When the (100) surface of K2PtH4 in I4/mmm (8.5 Å film) is calculated with DFT (PBEsol), the computed E$_{g}$ is 2.65 eV. When the (010) surface of NbVO5 in Cm (3.7 Å film) is calculated with DFT (PBEsol), the computed E$_{g}$ is 2.16 eV.